K2NiF4-type Ba2RuO4 [I4/mmm]; r2SCAN; barium 5p occupation number per atom 5.9; occupied Ba 5p band centre relative to E_F -12.20 eV; ruthenium 4d occupation number per atom 5.9; occupied Ru 4d band centre relative to E_F -3.81 eV; oxygen 2p occupation number per atom 5.0; occupied O 2p band centre relative to E_F -3.57 eV
Ni3CuGe [Cmcm]; r2SCAN; L* 79; colour parameter a* 0.00; CIELAB b* (+ yellow, − blue) 5; chroma C* 5
CeCoOs [Imma]; r2SCAN; main component V_zz of the EFG tensor at Co -4.17 ×10²¹ V/m²; Co quadrupolar asymmetry parameter η_Q 0.55; magnitude of the Co quadrupole coupling constant 42.3 MHz; frequency of the uppermost Co NQR line 8.78 MHz
C8H6Br2O2 [P21/c]; r2SCAN+SOC; spin-orbit-induced spin splitting in the valence band 0.00 meV; k-linear spin-splitting coefficient of the valence band 0.00 eV Å; spin splitting Δ_CB 0.00 meV; coefficient α of the linear-in-k spin splitting in the conduction band 0.00 eV Å
GdCo9Si4 [I4/mcm]; r2SCAN; average QTAIM charge of Gd 1.69 e; average QTAIM charge of Co -0.26 e; average QTAIM charge of Si 0.16 e
Pb3Mn5V2O16 [P-3m1]; r2SCAN+U; shear modulus 46.1 GPa; Young's modulus 123 GPa; Poisson's ratio 0.34; theoretical density 6.43 g/cc; bulk modulus 125 GPa; elastic anisotropy index Aᵁ 0.49
Y4Pt5Zn [C2/m]; r2SCAN; ΔH_f -1.23 eV atom⁻¹
MgAu6Zn2 [P-3m1]; r2SCAN; imaginary part of the interband dielectric function at 0.5 eV 114; imaginary part of the interband dielectric function at 0.75 eV 49; imaginary part of the interband dielectric function at 1 eV 21; imaginary part of the interband dielectric function at 1.25 eV 13; imaginary part of the interband dielectric function at 1.5 eV 9.8; imaginary part of the interband dielectric function at 2 eV 5.7
HfNi4Zn8 [I4/mmm]; r2SCAN; electronic DOS at the Fermi energy 0.49 per eV per atom
Mg6AgGa5 [Cmmm]; r2SCAN; minimum magnesium–silver bond distance d_min 2.91 Å; minimum magnesium–gallium bond distance d_min 2.91 Å
rubidium perbromate [Pnma]; HSE06; calculated E_gap 5.72 eV
magnesium tetraphosphide [P41212]; r2SCAN; calculated E_gap 1.67 eV